With PBEsol ΔSCF on r²SCAN+rVV10 geometries, we obtain for a C atom (bonded to 2 H, C and Ru) of intact adsorbed RuCpEt(CO)2 on hydroxylated m-ZrO2(-111) slab with 4.5 bridge-bonded OH per nm² of surface (surface concentration Γ = 0.75 nm⁻²) (remark: its lab check passed, but had no case like this) an EB(C 1s) (adsorbate-free surface E_vac = 0, calibrated to one experimental line) of 289.41 eV.

With HSE06 ΔSCF on r²SCAN+rVV10 geometries, we obtain for a C atom (in a molecule with no bond to the surface; bonded to 2 H, O and C) of intact adsorbed EtOH on a-Si3N4 surface at coverages of 4.3 nm⁻² for NH2 and 4.3 nm⁻² for NH (surface concentration Γ = 0.86 nm⁻²) (remark: its lab check passed, but had no case like this; one small patch, and a learned potential made the glass; the surface is metastable, as it has a lower form) an EB(C 1s) (adsorbate-free surface E_vac = 0, calibrated to one experimental line) of 290.87 eV.

Calculations on a C atom (in C10H14CuO4; bonded to H, 2 C and Cu) of the adsorbed product of the step Cu(acac)2 → Cu(acac)* + acac* on bare Cu(111) surface (surface concentration Γ = 1.14 nm⁻²) with RPBE ΔSCF on r²SCAN+rVV10 geometries (remark: its lab check passed, but had no case like this; the product may have lower forms) yield a C 1s BE (vs. EF, one-point calibration to experiment) of 284.11 eV.

Calculations on a C atom (in C6H18N3Ta; bonded to 3 H and N; one of 6 alike) of the adsorbed product of the step O-Ta(NMe2)4* + H → O-Ta(NMe2)3* + HNMe2 (earlier: Ta(NMe2)5 binds at O-H and loses NMe2 as HNMe2) on silanol-terminated SiO2 (α-cristobalite, (101) face) with 4.9 single ≡Si–OH sites per nm² (surface concentration Γ = 0.61 nm⁻²) with PBEsol ΔSCF on r²SCAN+rVV10 geometries (remark: its lab check passed, but had no case like this; the product may have lower forms) yield an EB(C 1s) (adsorbate-free surface E_vac = 0, calibrated to one experimental line) of 291.03 eV.

With PBEsol ΔSCF on r²SCAN+rVV10 geometries, we obtain for a C atom (bonded to 3 H and N) of intact adsorbed HNEtMe on Ru(0001), with a quarter layer of O in hcp hollows (2×2) (coverage 0.99 per nm²) (remark: its lab check passed, but had no case like this) a C 1s BE (vs. EF, one-point calibration to experiment) of 285.34 eV.

Calculations on a surface C atom (bonded to 3 Si, and to Si of the adsorbate; 0.1 Å above the adsorbate-free surface's top heavy atom) beside reacted SiCl4 (split into Cl3Si (on C and Si) and Cl (on Si)) on bare 4H-SiC(11-20) (coverage 0.93 per nm²) with r²SCAN ΔSCF on r²SCAN+rVV10 geometries (remark: its lab check passed, but had no case like this; other products may be lower) yield an EB(C 1s) (adsorbate-free surface E_vac = 0, calibrated to one experimental line) of 289.01 eV, a C 1s relative binding energy (substrate line set to zero) of 1.20 eV, a ΔBE_initial(C 1s) vs. substrate peak of 1.12 eV and a final-state relaxation term in BE(C 1s) − BE(substrate C 1s) of 0.08 eV.

Calculations on a C atom (bonded to 2 H, C and Zn) of intact adsorbed ZnEt2 on pristine surface of amorphous Al2O3 (surface concentration Γ = 0.90 nm⁻²) with HSE06 ΔSCF on r²SCAN+rVV10 geometries (remark: its lab check passed, but had no case like this; one small patch, and a learned potential made the glass; at best metastable, as a reacted form is lower; a bond of the surface opens) yield an EB(C 1s) (adsorbate-free surface E_vac = 0, calibrated to one experimental line) of 288.94 eV.

With r²SCAN ΔSCF on r²SCAN+rVV10 geometries, we obtain for a C atom (in C2H6In; bonded to 3 H and In; one of 2 alike) of reacted InMe3 (split into C2H7InO (with OH from the slab, with no bond to the surface) and CH3 (on Si)) on OH–Si(111) with 100% coverage of the atop sites (surface concentration Γ = 0.87 nm⁻²) (remark: its lab check passed, but had no case like this; an idealized termination; other products may be lower) an EB(C 1s) (adsorbate-free surface E_vac = 0, calibrated to one experimental line) of 288.98 eV.

With PBEsol ΔSCF on r²SCAN+rVV10 geometries, we obtain for a C atom (bonded to H and 2 C; one of 4 alike) of intact adsorbed HfCp(NMe2)3 on bare β-Ga2O3(010) (coverage 0.73 per nm²) (remark: its lab check passed, but had no case like this; the surface is metastable, as it has a lower form; partly dissociated, with a bond stretched by over 18%; a bond of the surface opens) an EB(C 1s) (adsorbate-free surface E_vac = 0, calibrated to one experimental line) of 289.35 eV.

With HSE06 ΔSCF on r²SCAN+rVV10 geometries, we obtain for a C atom (bonded to H and 2 C; one of 2 alike) of intact adsorbed thiophene on bare Ge(100), with buckled dimers (p(2×2)) (coverage 0.78 per nm²) (remark: its lab check passed, but had no case like this; less sure, as electrons probably drifted into a level that the hole pulls down) an EB(C 1s) (adsorbate-free surface E_vac = 0, calibrated to one experimental line) of 288.98 eV.

Calculations on a C atom (in C2H5N; bonded to 3 H and N) of the adsorbed product of the step NMe2* → MeN=CH2* + H* (earlier: NMe2 is adsorbed alone) on bare Co(0001) (coverage 1.19 per nm²) with r²SCAN ΔSCF on r²SCAN+rVV10 geometries (remark: its lab check passed, but had no case like this; the product may have lower forms) yield a C 1s BE (vs. EF, one-point calibration to experiment) of 285.41 eV.

Calculations on a C atom (in C5H2F6O2; bonded to O and 2 C) of reacted hexafluoroacetylacetone (enol) (inserted into a surface Ge-Si bond) on Si0.5Ge0.5(100) with Si–OH and Ge–H on every dimer, alternating sides along the dimer row (surface concentration Γ = 0.82 nm⁻²) with HSE06 ΔSCF on r²SCAN+rVV10 geometries (remark: its lab check passed, but had no case like this; one random arrangement of the alloy; other products may be lower; less sure, as electrons probably drifted into a level that the hole pulls down) yield an EB(C 1s) (adsorbate-free surface E_vac = 0, calibrated to one experimental line) of 291.19 eV.

Calculations on a C atom (bonded to H, 2 C and Co; one of 5 alike) of intact adsorbed CoCp(CO)2 on clean GaAs(110) slab (surface concentration Γ = 0.74 nm⁻²) with r²SCAN ΔSCF on r²SCAN+rVV10 geometries (remark: its lab check passed, but had no case like this; less sure, as electrons probably drifted into a level that the hole pulls down) yield an EB(C 1s) (adsorbate-free surface E_vac = 0, calibrated to one experimental line) of 290.62 eV.

With RPBE ΔSCF on r²SCAN+rVV10 geometries, we obtain for a C atom (in C10H8Mg; bonded to H, 2 C and Mg; one of 5 alike) of reacted MgCp2 (split into C10H8Mg (on Ta) and 2 × H (on Ta)) on bare Ta(110) (coverage 0.81 per nm²) (remark: its lab check passed, but had no case like this; other products may be lower) a C 1s BE (vs. EF, one-point calibration to experiment) of 284.40 eV.

With RPBE ΔSCF on r²SCAN+rVV10 geometries, we obtain for a C atom (bonded to 3 H and In, and to Ta of the surface; one of 2 alike) of intact adsorbed InMe3 on structurally distorted (100)-oriented cubic TaN with a bare surface (surface concentration Γ = 0.65 nm⁻²) (remark: its lab check passed, but had no case like this; the thin slab distorts; the surface is metastable, as it has a lower form; the slab is probably too thin, so it may be 0.4 eV off; at best metastable, as a reacted form is lower) a C 1s BE (vs. EF, one-point calibration to experiment) of 284.61 eV.

With HSE06 ΔSCF on r²SCAN+rVV10 geometries, we obtain for a C atom (bonded to 3 H and N; C-N 1.46 Å; one of 2 alike) of intact adsorbed Hf(NEtMe)4 on fluorinated monoclinic HfO2(-111) surface (18.3 F/nm²) (surface concentration Γ = 0.76 nm⁻²) (remark: its lab check passed, but had no case like this; the surface is metastable, as it has a lower form; a bond of the surface opens) an EB(C 1s) (adsorbate-free surface E_vac = 0, calibrated to one experimental line) of 291.22 eV.

Calculations on a C atom (in C5MoO5; bonded to O and Mo, and to Pd of the surface; one of 3 alike) of reacted Mo(CO)6 (split into C5MoO5 (on Pd) and CO (on Pd)) on bare Pd(111) surface (surface concentration Γ = 0.95 nm⁻²) with r²SCAN ΔSCF on r²SCAN+rVV10 geometries (remark: its lab check passed, but had no case like this; other products may be lower) yield a C 1s BE (vs. EF, one-point calibration to experiment) of 285.34 eV.

With RPBE ΔSCF on r²SCAN+rVV10 geometries, we obtain for a C atom (bonded to 2 H and 2 C, and to W of the surface) of intact adsorbed butanal on bare W(110) (coverage 0.88 per nm²) (remark: its lab check passed, but had no case like this) a C 1s BE (vs. EF, one-point calibration to experiment) of 285.17 eV.

Calculations on a C atom (in C2H5; bonded to 2 H and C, and to Zn of the surface) of reacted GaEt3 (split into C4H10Ga (on O) and C2H5 (on Zn)) on hydroxyl-terminated wurtzite ZnO(0001) with bridging OH at a surface density of 5.6 nm⁻² (surface concentration Γ = 0.92 nm⁻²) with r²SCAN ΔSCF on r²SCAN+rVV10 geometries (remark: its lab check passed, but had no case like this; the slab has an unscreened polarization field; the slab's own field lowers the top's lines by roughly 0.2 eV against the substrate's; other products may be lower) yield an EB(C 1s) (adsorbate-free surface E_vac = 0, calibrated to one experimental line) of 286.24 eV.

Calculations on a C atom (in C2H6N; bonded to 3 H and N; one of 2 alike) of the adsorbed product of the step Ti(NMe2)4 → Ti(NMe2)3* + NMe2* on bare Ir(111) (coverage 0.98 per nm²) with RPBE ΔSCF on r²SCAN+rVV10 geometries (remark: its lab check passed, but had no case like this; the product may have lower forms) yield a C 1s BE (vs. EF, one-point calibration to experiment) of 285.06 eV.

Calculations on a C atom (bonded to 3 H and Si, and to Al of the surface) of intact adsorbed SiMe3(NMe2) on F-covered AlN(0001) (3 F per 4 topmost Al) (surface concentration Γ = 1.00 nm⁻²) with PBEsol ΔSCF on r²SCAN+rVV10 geometries (remark: its lab check passed, but had no case like this; the slab has an unscreened polarization field; the slab's own field lowers the top's lines by roughly 0.55 eV against the substrate's; a bond of the surface opens) yield an EB(C 1s) (adsorbate-free surface E_vac = 0, calibrated to one experimental line) of 290.39 eV.

Calculations on a C atom (bonded to H and 2 O, and to O of the surface) of intact adsorbed HCOOH on adsorbate-free In2O3(111) in the bixbyite structure (surface concentration Γ = 0.56 nm⁻²) with PBEsol ΔSCF on r²SCAN+rVV10 geometries (remark: at best metastable, as a reacted form is lower; a bond of the surface opens) yield an EB(C 1s) (adsorbate-free surface E_vac = 0, calibrated to one experimental line) of 293.26 eV.

With RPBE ΔSCF on r²SCAN+rVV10 geometries, we obtain for a C atom (bonded to 3 H and Si; one of 6 alike) of intact adsorbed SiMe3(NHSiMe3) on bare NiSi(010), in the setting Pnma, whose b is the shortest axis (coverage 0.44 per nm²) (remark: its lab check passed, but had no case like this; the thin slab distorts; the surface is metastable, as it has a lower form; at best metastable, as a reacted form is lower) a C 1s BE (vs. EF, one-point calibration to experiment) of 284.11 eV.

With HSE06 ΔSCF on r²SCAN+rVV10 geometries, we obtain for a C atom (bonded to 2 H and 2 C; one of 2 alike) of intact adsorbed BuPO3H2 on (001)-oriented anatase TiO2 after surface hydroxylation (4.7 × 10¹⁴ terminal OH groups/cm²) (surface concentration Γ = 0.78 nm⁻²) (remark: its lab check passed, but had no case like this; the real surface's full reconstruction is left out) an EB(C 1s) (adsorbate-free surface E_vac = 0, calibrated to one experimental line) of 290.54 eV.